Computed values

[LDA] Mn2Rh4AlSi [No. 123] (remark: doubtful: it includes the strain energy of another functional's geometry): energy of mixing from MnRh2Al and MnRh2Si in the Fm-3m structure = -24.38 meV/atom